DFT results

Ca2CuAg3 (#69) by r2SCAN => unscreened plasma frequency 5.53 eV, RMS Fermi velocity 8.56 ×10⁵ m/s, electrical resistivity times electron MFP 14.4 ×10⁻¹⁶ Ω m², ωp,min 4.71 eV, maximum Drude plasma frequency 5.93 eV, ρλ along the most favorable axis 12.5 ×10⁻¹⁶ Ω m²
Sc2Pd3Cu (#164) by r2SCAN => unscreened plasma frequency 4.61 eV, RMS Fermi velocity 4.63 ×10⁵ m/s, electrical resistivity times electron MFP 12.2 ×10⁻¹⁶ Ω m², ωp,min 4.61 eV, maximum Drude plasma frequency 4.63 eV, ρλ along the most favorable axis 12.0 ×10⁻¹⁶ Ω m²
Y8Ge5S (#82) by r2SCAN => unscreened plasma frequency 1.53 eV, RMS Fermi velocity 2.02 ×10⁵ m/s, electrical resistivity times electron MFP 44.6 ×10⁻¹⁶ Ω m², ωp,min 1.51 eV, maximum Drude plasma frequency 1.58 eV, ρλ along the most favorable axis 42.7 ×10⁻¹⁶ Ω m²
Ti5Bi2As2 (#64) by r2SCAN => unscreened plasma frequency 1.77 eV, RMS Fermi velocity 1.90 ×10⁵ m/s, electrical resistivity times electron MFP 32.2 ×10⁻¹⁶ Ω m², ωp,min 1.52 eV, maximum Drude plasma frequency 1.93 eV, ρλ along the most favorable axis 29.3 ×10⁻¹⁶ Ω m²
Zr2Zn2Ga (#65) by r2SCAN => unscreened plasma frequency 3.30 eV, RMS Fermi velocity 4.12 ×10⁵ m/s, electrical resistivity times electron MFP 19.5 ×10⁻¹⁶ Ω m², ωp,min 2.98 eV, maximum Drude plasma frequency 3.71 eV, ρλ along the most favorable axis 15.6 ×10⁻¹⁶ Ω m²
Zr3Rh4In (Pmma) by r2SCAN => unscreened plasma frequency 3.46 eV, RMS Fermi velocity 3.50 ×10⁵ m/s, electrical resistivity times electron MFP 15.4 ×10⁻¹⁶ Ω m², ωp,min 2.31 eV, maximum Drude plasma frequency 4.05 eV, ρλ along the most favorable axis 11.9 ×10⁻¹⁶ Ω m²
Y4Sn3 (I-43d) by r2SCAN => unscreened plasma frequency 0.63 eV, RMS Fermi velocity 2.35 ×10⁵ m/s, electrical resistivity times electron MFP 397 ×10⁻¹⁶ Ω m²
Mg4CdIn3 (#123) by r2SCAN => unscreened plasma frequency 8.73 eV, RMS Fermi velocity 13.3 ×10⁵ m/s, electrical resistivity times electron MFP 9.01 ×10⁻¹⁶ Ω m², ωp,min 8.02 eV, maximum Drude plasma frequency 9.06 eV, ρλ along the most favorable axis 8.48 ×10⁻¹⁶ Ω m²
Y3Mg3PdZn2 (#189) by r2SCAN => unscreened plasma frequency 3.55 eV, RMS Fermi velocity 3.18 ×10⁵ m/s, electrical resistivity times electron MFP 13.6 ×10⁻¹⁶ Ω m², ωp,min 3.00 eV, maximum Drude plasma frequency 4.45 eV, ρλ along the most favorable axis 8.77 ×10⁻¹⁶ Ω m²
AgGa6Al5 (#12) by r2SCAN => unscreened plasma frequency 8.00 eV, RMS Fermi velocity 11.4 ×10⁵ m/s, electrical resistivity times electron MFP 9.31 ×10⁻¹⁶ Ω m², ωp,min 6.44 eV, maximum Drude plasma frequency 8.99 eV, ρλ along the most favorable axis 7.69 ×10⁻¹⁶ Ω m²
DyFe4Al8 (I4/mmm) by r2SCAN => unscreened plasma frequency 3.94 eV, RMS Fermi velocity 4.31 ×10⁵ m/s, electrical resistivity times electron MFP 15.5 ×10⁻¹⁶ Ω m², ωp,min 3.03 eV, maximum Drude plasma frequency 4.33 eV, ρλ along the most favorable axis 12.9 ×10⁻¹⁶ Ω m²
BaSb2As (#12) by r2SCAN+rVV10 => unscreened plasma frequency 1.78 eV, RMS Fermi velocity 5.29 ×10⁵ m/s, electrical resistivity times electron MFP 86.1 ×10⁻¹⁶ Ω m², ωp,min 0.97 eV, maximum Drude plasma frequency 2.48 eV, ρλ along the most favorable axis 46.8 ×10⁻¹⁶ Ω m²
AuSb3Se3 (#11) by r2SCAN+rVV10 => unscreened plasma frequency 5.05 eV, RMS Fermi velocity 9.01 ×10⁵ m/s, electrical resistivity times electron MFP 18.6 ×10⁻¹⁶ Ω m², ωp,min 4.17 eV, maximum Drude plasma frequency 5.45 eV, ρλ along the most favorable axis 16.1 ×10⁻¹⁶ Ω m²
Ti2Rh2In3 (#166) by r2SCAN => unscreened plasma frequency 3.15 eV, RMS Fermi velocity 3.76 ×10⁵ m/s, electrical resistivity times electron MFP 20.3 ×10⁻¹⁶ Ω m², ωp,min 2.49 eV, maximum Drude plasma frequency 4.17 eV, ρλ along the most favorable axis 11.8 ×10⁻¹⁶ Ω m²
YMg5Rh2 (Immm) by r2SCAN => unscreened plasma frequency 4.33 eV, RMS Fermi velocity 5.74 ×10⁵ m/s, electrical resistivity times electron MFP 16.8 ×10⁻¹⁶ Ω m², ωp,min 3.90 eV, maximum Drude plasma frequency 4.74 eV, ρλ along the most favorable axis 13.4 ×10⁻¹⁶ Ω m²
Ce2Rh3Ge5 (#72) by r2SCAN => unscreened plasma frequency 1.84 eV, RMS Fermi velocity 1.87 ×10⁵ m/s, electrical resistivity times electron MFP 30.8 ×10⁻¹⁶ Ω m², ωp,min 1.52 eV, maximum Drude plasma frequency 2.10 eV, ρλ along the most favorable axis 27.0 ×10⁻¹⁶ Ω m²
Ba2RhIn (#38) by r2SCAN => unscreened plasma frequency 2.41 eV, RMS Fermi velocity 4.09 ×10⁵ m/s, electrical resistivity times electron MFP 37.3 ×10⁻¹⁶ Ω m², ωp,min 1.52 eV, maximum Drude plasma frequency 2.83 eV, ρλ along the most favorable axis 27.5 ×10⁻¹⁶ Ω m²
Sc2CoRu (Fm-3m) by r2SCAN => unscreened plasma frequency 3.91 eV, RMS Fermi velocity 3.57 ×10⁵ m/s, electrical resistivity times electron MFP 12.5 ×10⁻¹⁶ Ω m²
Hf2WGa2 (#127) by r2SCAN => unscreened plasma frequency 4.23 eV, RMS Fermi velocity 4.97 ×10⁵ m/s, electrical resistivity times electron MFP 14.1 ×10⁻¹⁶ Ω m², ωp,min 3.84 eV, maximum Drude plasma frequency 4.90 eV, ρλ along the most favorable axis 10.6 ×10⁻¹⁶ Ω m²
Sc2MgGa9 (#123) by r2SCAN => unscreened plasma frequency 6.45 eV, RMS Fermi velocity 8.31 ×10⁵ m/s, electrical resistivity times electron MFP 10.6 ×10⁻¹⁶ Ω m², ωp,min 6.41 eV, maximum Drude plasma frequency 6.47 eV, ρλ along the most favorable axis 10.5 ×10⁻¹⁶ Ω m²
Sr2GaSn3 (Cm) by r2SCAN => unscreened plasma frequency 2.79 eV, RMS Fermi velocity 5.09 ×10⁵ m/s, electrical resistivity times electron MFP 34.5 ×10⁻¹⁶ Ω m², ωp,min 1.22 eV, maximum Drude plasma frequency 3.68 eV, ρλ along the most favorable axis 20.7 ×10⁻¹⁶ Ω m²
Zr6CN5 (C2/m) by r2SCAN => unscreened plasma frequency 6.17 eV, RMS Fermi velocity 8.01 ×10⁵ m/s, electrical resistivity times electron MFP 10.9 ×10⁻¹⁶ Ω m², ωp,min 5.62 eV, maximum Drude plasma frequency 6.60 eV, ρλ along the most favorable axis 9.73 ×10⁻¹⁶ Ω m²
Y5Rh2Ge (#140) by r2SCAN => unscreened plasma frequency 2.37 eV, RMS Fermi velocity 2.40 ×10⁵ m/s, electrical resistivity times electron MFP 22.9 ×10⁻¹⁶ Ω m², ωp,min 2.26 eV, maximum Drude plasma frequency 2.59 eV, ρλ along the most favorable axis 19.0 ×10⁻¹⁶ Ω m²
MgZrIr2 (#225) by r2SCAN => unscreened plasma frequency 2.15 eV, RMS Fermi velocity 6.17 ×10⁵ m/s, electrical resistivity times electron MFP 68.7 ×10⁻¹⁶ Ω m²
Rh3In2Sn2 (#166) by r2SCAN => unscreened plasma frequency 3.91 eV, RMS Fermi velocity 6.62 ×10⁵ m/s, electrical resistivity times electron MFP 23.1 ×10⁻¹⁶ Ω m², ωp,min 2.86 eV, maximum Drude plasma frequency 4.34 eV, ρλ along the most favorable axis 19.3 ×10⁻¹⁶ Ω m²
ScMg3 (#194) by r2SCAN => unscreened plasma frequency 4.19 eV, RMS Fermi velocity 3.97 ×10⁵ m/s, electrical resistivity times electron MFP 12.6 ×10⁻¹⁶ Ω m², ωp,min 4.05 eV, maximum Drude plasma frequency 4.26 eV, ρλ along the most favorable axis 12.2 ×10⁻¹⁶ Ω m²
SrCaPt2Ga2 (P-3m1) by r2SCAN => unscreened plasma frequency 5.53 eV, RMS Fermi velocity 7.13 ×10⁵ m/s, electrical resistivity times electron MFP 12.7 ×10⁻¹⁶ Ω m², ωp,min 3.16 eV, maximum Drude plasma frequency 6.39 eV, ρλ along the most favorable axis 9.82 ×10⁻¹⁶ Ω m²
LaY2ZrO (#123) by r2SCAN => unscreened plasma frequency 3.43 eV, RMS Fermi velocity 3.28 ×10⁵ m/s, electrical resistivity times electron MFP 15.6 ×10⁻¹⁶ Ω m², ωp,min 3.29 eV, maximum Drude plasma frequency 3.68 eV, ρλ along the most favorable axis 12.4 ×10⁻¹⁶ Ω m²
Sc2HfZrP4 (#10) by r2SCAN => unscreened plasma frequency 5.06 eV, RMS Fermi velocity 7.00 ×10⁵ m/s, electrical resistivity times electron MFP 14.3 ×10⁻¹⁶ Ω m², ωp,min 4.90 eV, maximum Drude plasma frequency 5.30 eV, ρλ along the most favorable axis 13.3 ×10⁻¹⁶ Ω m²
Y4Se3 (#166) by r2SCAN+rVV10 => unscreened plasma frequency 2.34 eV, RMS Fermi velocity 3.61 ×10⁵ m/s, electrical resistivity times electron MFP 34.9 ×10⁻¹⁶ Ω m², ωp,min 1.82 eV, maximum Drude plasma frequency 2.56 eV, ρλ along the most favorable axis 29.7 ×10⁻¹⁶ Ω m²
LaTaIr (#129) by r2SCAN => unscreened plasma frequency 4.17 eV, RMS Fermi velocity 4.68 ×10⁵ m/s, electrical resistivity times electron MFP 13.9 ×10⁻¹⁶ Ω m², ωp,min 3.85 eV, maximum Drude plasma frequency 4.32 eV, ρλ along the most favorable axis 13.2 ×10⁻¹⁶ Ω m²
CoV2F9 (#5) by r2SCAN+U => unscreened plasma frequency 0.49 eV, RMS Fermi velocity 1.00 ×10⁵ m/s, electrical resistivity times electron MFP 215 ×10⁻¹⁶ Ω m², ωp,min 0.00 eV, maximum Drude plasma frequency 0.81 eV, ρλ along the most favorable axis 81.9 ×10⁻¹⁶ Ω m²